Simulation summary

* ordered Sn0.5Ge0.5O2 [I4_1md, no. 109]: PBE+D3 theoretical E_gap 0.56 eV
* Ga4TeSe2S [P3m1], neutral S interstitial, 32-atom cell: HSE06@PBE theoretical widest band gap in the vicinity of the Fermi level 1.066 eV, theoretical energy gap between occupied and unoccupied states 1.066 eV
* ordered LiBr0.75Cl0.25 [Pm-3m, no. 221], O_Br, 1/12 substitution: MACE-MPA-0 (machine-learned potential) substitution energy E_sub 1.02 eV
* (10-11) BaGe3 surface [P6_3/mmc, no. 194], slab thickness = 3.8 Å: DFT (PBEsol) surface energy 0.56 J/m^2
* Hf2TiC3 [I4/mmm], N substituting for C (next to 5 Hf and 1 Ti), 1 in 15: optB86b-vdW density of states within about 0.4 eV of the Fermi energy 0.164 states/eV per atom
* (11-20) ordered Mg0.75Zn0.25O surface [R-3m, no. 166], slab thickness = 4.5 Å: HSEsol IP 5.15 eV
* villiaumite (NaF), (001) surface plane, slab thickness = 4.7 Å: DFT (PBEsol) surface energy 0.32 J/m^2
* V5B2Si [Fmmm, no. 69], C_B, 1/8 substitution: TPSS (remark: doubtful: it includes the strain energy of another functional's geometry) substitution energy E_sub 0.25 eV
* (11-20) ordered K0.5Na0.5I surface [R-3m, no. 166], slab thickness = 7.1 Å: PET-MAD-S 1.6 (machine-learned potential) surface energy 0.22 J/m^2
* Y2GaSn2As [Amm2], (010) surface, 4.4 Å film: DFT (PBEsol) (remark: doubtful: it includes the strain energy of another functional's geometry) surface energy 0.83 J/m^2
* HfTiMo2C4 [C2/m, no. 12]: DFT (PBE) heat of formation -0.49 eV atom⁻¹
* Ni3RuSi8 [Pm-3m], neutral Si vacancy, 24-atom cell, from the pure elements: PET-OMat-S (machine-learned potential) formation energy 1.60 eV